Q: What does PET-OMat-S (machine-learned potential) give for ZrAu [No. 51]?
A: The volume per atom is 19.8 Å^3/atom.

Task: estimate the MACE-MPA-0 (machine-learned potential) result for Co2NiGe2 [No. 160] (12 GPa).
Answer: volume per atom 11.3 Å^3/atom

Task: estimate the AM05 result for BaRuNiAs2 [No. 119].
Answer: volume per atom 19.9 Å^3/atom

Task: estimate the DFT-HSE06 result for FeCo2AlC [No. 123] (-1% (100) biaxial strain) (remark: doubtful).
Answer: volume per atom 10.7 Å^3/atom

Q: What does r²SCAN+SOC give for Sc4As3S [No. 65] (+1% (001) biaxial strain)?
A: The volume per atom is 20.1 Å^3/atom.

Task: estimate the r²SCAN+rVV10 result for cubic CdO2 [Pa-3].
Answer: volume per atom 12.3 Å^3/atom

Q: What does DFT-PBEsol give for Hf4C [No. 221]?
A: The volume per atom is 18.4 Å^3/atom.

Task: estimate the rVV10 result for ordered BBr0.5I2.5 [No. 6].
Answer: volume per atom 36.3 Å^3/atom

Q: What does DFT-PBEsol give for Na2CdCl4 [No. 65]?
A: The volume per atom is 24.9 Å^3/atom.

Q: What does DFT (LDA) give for Na2SrSnBr6 [R3]?
A: The volume per atom is 30.6 Å^3/atom.

Task: estimate the DFT-PBEsol result for MgCuNiAl [No. 216].
Answer: volume per atom 13.1 Å^3/atom

Q: What does DFT-PBEsol give for SrPdP [No. 194]?
A: The volume per atom is 21.4 Å^3/atom.

Task: estimate the PET-OMAD-S (machine-learned potential) result for ZnInAlS4 [I-4].
Answer: volume per atom 22.1 Å^3/atom

Task: estimate the HSEsol result for LiSr2AgO4 [P4/mmm].
Answer: volume per atom 13.4 Å^3/atom

Q: What does DFT-PBEsol give for CaLaPdGa [F-43m]?
A: The volume per atom is 23.5 Å^3/atom.

Q: What does PET-OMat-S (machine-learned potential) give for ordered Mg0.5Cd0.5GeAs2 [No. 82]?
A: The volume per atom is 25.9 Å^3/atom.